Task: estimate the r2SCAN result for an In atom (with a share of the trapped electrons; neighbours O at 2.17, 2.20 and 2.20 Å; nearest metal Zn at 2.54 Å; 2.87 Å from the defect) at an O vacancy (charge 0; the missing O was bonded to 2 In, 1 Ga and 1 Zn; nearest metals Ga at 2.0 Å, Zn at 2.5 Å, In at 2.6 Å, In at 2.9 Å and Zn at 3.3 Å) in a-InGaZnO4 (low density, 4.75 g/cc) (remark: not checked against measurements; a learned potential made the glass; with the core hole its sign may differ).
Answer: initial-state chemical shift of the In 1s binding energy from its mean in the defect-free film 0.21 eV and initial-state In 1s core-level shift (CLS) from the same atom's binding energy in the pristine structure -0.14 eV

Task: estimate the PBEsol result for the band of the O-H stretch of OH bonded to Si (one mode per cell) at the reacting site after the step O-H* + O-MoCl4* → (O)2MoCl3* + HCl (earlier: MoCl5 binds at O-H and loses Cl as HCl) on amorphous SiO2 with 4.1 OH per nm² (1.5 nm² cell) (remark: one small patch, and a learned potential made the glass; the product may have lower forms).
Answer: avg. bond length (stretching bonds) 0.970 Å

Q: What does r2SCAN+rVV10//rev-vdW-DF2 give for the reaction Ti(N(CH3)2)2(CH3)Cl* → Ti(N(CH3)2)2Cl* + CH3* on Al-terminated Al3Ti(110) (remark: the same calculation in rev-vdW-DF2 missed its lab check)?
A: The activation energy (Ea) relative to the adsorbed reactant state is 0.55 eV.

Task: estimate the r2SCAN + T-matrix and Boltzmann transport result for In on B's site in BN [F-43m] (neutral, 1e20 defects/cm³, 300 K, relaxation-time approximation) (remark: this method missed its lab check).
Answer: frequency below which phonons carry 50% of the heat 12 THz and MFP at the 50% point of the phonon thermal conductivity accumulation function 84 nm

Q: What does HSE06 + Boltzmann transport with a constant mean free path give for Nb2C [P-3m1] (r2SCAN structure) (remark: the same calculation in r2SCAN missed its lab check; the lattice has imaginary phonons at 295 K in one or more functionals)?
A: The 1/(e·abs(mean RH)) at 295 K is 0.380 ×10²² cm⁻³ and the Hall mobility per nanometre of carrier mean free path (T = 295 K) is 6.81 cm²/(V s).

Q: What does LAK on r2SCAN geometries give for an O atom (bonded to 2 In and 1 Ga; 3.73 Å from the defect) at interstitial H (charge -1; as a hydroxyl; nearest metals Ga at 2.3 Å, In at 2.7 Å, Ga at 2.9 Å, In at 2.9 Å and Ga at 2.9 Å) in amorphous indium gallium zinc oxide with an atomic ratio of In:Ga:Zn = 2:2:1 (remark: such values missed their lab check; a learned potential made the glass; metals trap two of the electrons, and in HSE06 such forms are almost never as stable as charge +1)?
A: The ¹⁷O quadrupole coupling constant (C_Q) is 4.21 MHz.

Q: What does ωB97M-V//ωB97X-D3(BJ) give for gaseous Co(allyl) (name: (allyl)cobalt) (remark: not checked against measurements; spin-contaminated)?
A: The IP_vert is 6.72 eV and the first adiabatic ionization energy is 6.60 eV.

Task: estimate the r2SCAN+rVV10 result for the etch step *TiF2 + *O + HF(g) + HF(g) → *TiF2-F + *O-H + HF(g) (HF splitting its H-F bond over TiF2 and O, with a second HF as the proton's relay) on fluorinated rutile TiO2(110) (5.2 terminal F/nm², 5.2 bridging F/nm²) (initial bond lengths of one Ti at the site: Ti–O 1.86, 1.90, 1.90, 2.02 Å and Ti–F 1.97, 1.97 Å, 1.15 nm² cell) (remark: not checked against measurements; sensitive to the slab's thickness; the surface is metastable, as it has a lower form).
Answer: combined adsorption energy of the two reactant molecules before reaction (negative = exothermic) -0.69 eV, net reaction energy including product desorption, relative to the separated reactants 0.43 eV and E(adsorbed products) − E(separated reactants) 0.01 eV

Q: What does scalar-relativistic Hartree-Fock give for an isolated Be⁰–Xe⁰ atom pair (lowest-energy state found, with respect to the isolated atoms) (remark: not checked against measurements)?
A: The two-body interaction energy at 2.6 Å separation is 1.040 eV, the two-body interaction energy at 2.8 Å separation is 0.713 eV, the two-body interaction energy at 3 Å separation is 0.481 eV, the two-body interaction energy at 3.25 Å separation is 0.286 eV, the two-body interaction energy at 3.5 Å separation is 0.166 eV and the two-body interaction energy at 3.75 Å separation is 0.095 eV.

Task: estimate the ωB97X-D3(BJ) result for gaseous CuCl(OH2)⁻ (doublet, in loosely held pieces, anion of: aquachlorocopper).
Answer: Cu-Cl internuclear distance 2.229 Å and Cu-O internuclear distance 3.422 Å

Task: estimate the transition-state theory on CCSD(T)//PBE0-D3(BJ) result for the gas-phase reaction SnH3(NEtMe) → SnH3(NHMe) + C2H4 (remark: not checked against measurements).
Answer: log10(k∞/s⁻¹) at 200 °C -15.5, log10(k∞/s⁻¹) at 300 °C -10.5 and log10(k∞/s⁻¹) at 400 °C -6.9

Task: estimate the one-shot HSE06 on r2SCAN+rVV10 orbitals and geometries result for a slab model of the orthorhombic Pca21 HfO2 (001) surface (free-standing, 6 cation layers) (c polar, 52 Å² 1×2 cell, 2 × (OH⁻ on the P+ surface, H⁺ on the P− surface), 2 La replacing Hf in the outermost cation layer at P−, 1 oxygen vacancy per cell) (remark: the same calculation in r2SCAN+rVV10 missed its lab check; includes a lasting rearrangement of the host; the doped film is only metastable with the dopants in the middle).
Answer: segregation energy relative to the film center (negative if favorable) -0.963 eV per La

Q: What does B2GP-PLYP-D3(BJ)//ωB97X-D3(BJ) give for the gas-phase dissociative ionization e⁻ + InMe(NEtMe) → InMe⁺ + NEtMe + 2 e⁻ (remark: not checked against measurements)?
A: The minimum energy thermochemically required for the reaction at 0 K is 8.39 eV.

Task: estimate the RPA@PBEsol//r2SCAN+rVV10 result for atomic fluorine on Ru(0001) precovered with a monolayer of H at fcc hollow sites (θ = 0.99 nm⁻²) (remark: not checked against measurements; at best metastable, as a reacted form is lower in r2SCAN+rVV10).
Answer: binding energy to the surface (negative if bound) -2.09 eV

Task: estimate the LC-ωPBE result for a Si dangling bond backed by three C near the nitrided SiO2/4H-SiC interface on the polar faces (0.7 Å into the 4H-SiC from interface 1, the Si face, (0001), of 4H-SiC against nitrided SiO2, total charge 0, reaction: Si• + H2 → Si-H + H) (remark: one path at one site in one model; the end is hardly a minimum; the same calculation in HSE06 missed its lab check).
Answer: EFS − E(DB⁰) − E(H2, gas) 0.73 eV

Task: estimate the PBE0-D3(BJ)//ωB97X-D3(BJ) result for the reactant complex of the gas-phase ligand exchange ZrF4 + Zn(C2H5)2 → Zr(C2H5)F3 + Zn(C2H5)F (singlet) (remark: not checked against measurements).
Answer: H − H(separated reactants) at 298 K -14.6 kJ mol⁻¹

Task: estimate the harmonic transition-state theory on rev-vdW-DF2 result for CH3C(CH2)NC(CH2)N(ads) → CH3CCH2(ads) + CH2C(N)N(ads) on mixed-terminated (Ni/Si) NiSi(111) (remark: this method missed its lab check on barriers).
Answer: log10(kf/s⁻¹) at 200 °C 0.3, log10(kf/s⁻¹) at 300 °C 2.7, log10(kf/s⁻¹) at 400 °C 4.4 and log10(k_rev/s⁻¹) at 300 °C, per site at unit coverages -4.7

Task: estimate the RPBE result for the Si vacancy on Si-terminated C54 TiSi2(111) (top atoms shifted to the lowest form found in the cut's own cell, with a the shortest axis and c the longest) (remark: the same calculation in r2SCAN missed its lab check on pure metals' adatoms; its lowest form is 2 × Si vacancy plus Si adatom; a lower path may exist; a lower form of the defect may exist; the path runs obliquely to this direction).
Answer: Em (∥ [-110]) 0.91 eV, diffusion activation energy Q = E_f + Em along [-110], stoichiometric crystal at 300 °C 1.33 eV, energy of the saddle point for diffusion in the [-110] direction with respect to the unreconstructed defect 0.75 eV, hopping barrier across [-110] 0.91 eV, E_f + Em, diffusion ⊥ [-110], stoichiometric, 300 °C 1.33 eV and E_saddle (⊥ [-110], relative to the unreconstructed defect) 0.75 eV

Q: What does LAK + Boltzmann transport with a constant mean free path give for Ca1 Ni2 Si1 [P63/mmc, no. 194] (r2SCAN-relaxed structure) (remark: not checked against measurements)?
A: The transverse orbital magnetoresistance ratio averaged over three axes for field times mean free path of 100 T nm is 1.8 %, the transverse orbital magnetoresistance ratio averaged over three axes for field times mean free path of 1000 T nm is 23 %, the orbital magnetoresistance with field parallel to current (average of three axes, B times mean free path = 100 T nm) is 1.1 % and the orbital magnetoresistance with field parallel to current (average of three axes, B times mean free path = 1000 T nm) is 10 %.

Q: What does scalar-relativistic Hartree-Fock give for an isolated Ar⁰–Sn⁰ atom pair (lowest-energy state found, with respect to the isolated atoms) (remark: not checked against measurements)?
A: The two-body interaction energy at 1.2 Å separation is 74.54 eV, the two-body interaction energy at 1.3 Å separation is 52.12 eV, the two-body interaction energy at 1.4 Å separation is 36.32 eV, the two-body interaction energy at 1.5 Å separation is 25.24 eV, the two-body interaction energy at 1.6 Å separation is 17.55 eV and the two-body interaction energy at 1.8 Å separation is 8.583 eV.

Task: estimate the HSE06 at r2SCAN's lattice result for the H-S pair (H_i–S_N) in hexagonal gallium nitride (charge 0, Cs symmetry, local vibrational mode: the 2nd highest of 3).
Answer: harmonic frequency 1373 cm⁻¹

Q: What does HSE06 on r2SCAN geometries give for an O atom (bonded to 1 In and 4 Zn; to 1 In and 3 Zn without the defect; 2.86 Å from the defect) at an O vacancy holding one H (charge +1; as H on metal; the missing O was bonded to 1 In and 3 Zn; nearest metals Zn at 1.9 Å, In at 1.9 Å, Zn at 2.1 Å, Zn at 2.6 Å and Zn at 3.3 Å) in amorphous In-Zn oxide (In:Zn = 1:1) (remark: such values missed their lab check; a learned potential made the glass)?
A: The ¹⁷O quadrupole coupling constant (C_Q) is -2.42 MHz.

Task: estimate the r2SCAN ΔSCF on r2SCAN+rVV10 geometries result for a C atom (bonded to 3 H and Si; one of 3 alike) of intact adsorbed SiMe3Cl on bare TiN(100) (coverage 0.86 per nm²) (remark: its lab check passed, but had no case like this; at best metastable, as a reacted form is lower; the hole is probably overscreened in this small cell).
Answer: Fermi-referenced C 1s XPS binding energy calibrated to a single measured peak 285.86 eV

Q: What does scalar-relativistic r2SCAN give for an isolated Ni⁰–Br⁰ atom pair (sign convention: + for a positive Br end, state: lowest found)?
A: The dipole moment at a separation of 0.6 Å is -0.39 D, the dipole moment at a separation of 0.7 Å is 0.14 D, the dipole moment at a separation of 0.8 Å is 1.42 D, the dipole moment at a separation of 0.9 Å is 0.56 D, the dipole moment at a separation of 1 Å is -0.37 D and the dipole moment at a separation of 1.1 Å is -0.71 D.

Task: estimate the PBEsol result for the [110]-axis ATGB with a 24.7° tilt angle and (-6 6 5)/(-7 7 1) boundary planes in CsCl-structure RuAl (remark: not checked against measurements).
Answer: grain boundary energy (γgb) 1.69 J m-2

Task: estimate the r2SCAN result for the O-N pair (O_As–N_As) in ZB gallium arsenide (charge state +1).
Answer: Bader charge of one Ga atom 1.8 Å from the defect center 0.88 e, mean Bader charge per atom for 2 Ga atoms lying 2.9 Å from the defect center 0.90 e, mean Bader charge per atom for 2 Ga atoms lying 3.0 Å from the defect center 0.86 e, mean Bader charge per atom for 2 As atoms lying 3.1 Å from the defect center -0.67 e, Bader charge of one As atom 3.5 Å from the defect center -0.66 e and Bader charge of one Ga atom 3.9 Å from the defect center 0.91 e

Task: estimate the scalar-relativistic r2SCAN result for an isolated Rb⁰–W⁰ atom pair (lowest-energy state found, separate α and β spatial orbitals).
Answer: expectation value of the total spin-squared operator S² at r = 0.35 Å 3.76, expectation value of the total spin-squared operator S² at r = 0.4 Å 0.76, expectation value of the total spin-squared operator S² at r = 0.45 Å 0.77, expectation value of the total spin-squared operator S² at r = 0.5 Å 0.78, expectation value of the total spin-squared operator S² at r = 0.6 Å 0.76 and expectation value of the total spin-squared operator S² at r = 0.7 Å 0.76

Task: estimate the r2SCAN on r2SCAN+rVV10 geometries result for a Zn atom (in CH3Zn; bonded to C, and to 3 Ir of the surface) of reacted ZnMe2 (split into CH3Zn (on Ir) and CH3 (on Ir)) on bare Ir(111) slab (θ = 0.98 nm⁻²) (remark: other products may be lower).
Answer: Bader charge on Zn in the ground state 0.65 e, final-state partial charge on Zn from Bader analysis, including the charge of the core hole 1.04 e and adsorbate's uptake of Bader electrons in response to core ionisation (overstates the charge transfer) 0.66

Task: estimate the r2SCAN+rVV10 result for Cu_4 cluster on the bare WC(0001) surface with W as the outermost layer (lowest in energy among the heaped or upright isomers).
Answer: shortest intracluster Cu–Cu distance 2.38 Å, shortest interatomic distance to W in the surface 2.50 Å, total Bader charge of the cluster -0.72 e, sum of the Hirshfeld spin moments of the cluster atoms 0.0 Bohr magnetons and E_adh (vs. isolated cluster at its as-adsorbed geometry, positive if bound) 9.11 eV

Task: estimate the HSE06 + Boltzmann transport with a constant relaxation time result for Pb2 Rh1 [I4/mcm, no. 140] (r2SCAN-relaxed structure) (remark: the same calculation in r2SCAN missed its lab check on Hall coefficients for a constant mean free path; the mean Hall coefficient's sign depends on the scattering that is assumed).
Answer: ordinary RH at 295 K (H ∥ a, low-field limit, negative if electron-like) 2.47 ×10⁻¹⁰ m³/C, low-field ordinary Hall coefficient RH at 295 K for B ∥ c -1.58 ×10⁻¹⁰ m³/C and ordinary Hall effect (OHE) coefficient averaged over orientations at 295 K (weak field, negative for electrons) 1.12 ×10⁻¹⁰ m³/C

Q: What does HSE06 on r2SCAN+rVV10 geometries give for the polar Pca2₁ phase of Hf0.5Zr0.5O2 with 6.25 cat.% Gd and compensating vacancies on 1.56% of O sites (εxx = εyy = -2% referred to the polar phase's (001) plane, this phase's own lowest-energy orientation, one SQS realization, Hf15Zr15Gd2O63) (remark: not checked against measurements; 4f levels left out)?
A: The ΔE_HOMO relative to the polar Pca2_1 film, aligned at the anions is -0.07 eV and the conduction band edge relative to that of the polar Pca21 film, with levels aligned at the anions is -0.04 eV.

Q: What does rev-vdW-DF2//r2SCAN+rVV10 give for the reaction [C2H3O2]* + HfI4 → I* + [C2H3O2]HfI3 at a full inhibitor layer of acetic acid (bound by AcOH + NH2* → C2H3O2* + NH3; 4.3 per nm²) on amorphous Si3N4 with 4.3 NH2 and 4.3 NH per 100 Å² of surface (lateral cell area: 1.16 nm²) (remark: not checked against measurements; its edge-sharing tetrahedra may be unusually reactive; one patch of a glass that a learned potential made; the slab has a lower form)?
A: The ΔE‡ relative to the separated reactants is 1.59 eV, the activation barrier from the adsorbed state is 2.63 eV, the E(adsorbed products) − E(separated reactants) is 0.36 eV and the energy of the separated products relative to the separated reactants is 0.30 eV.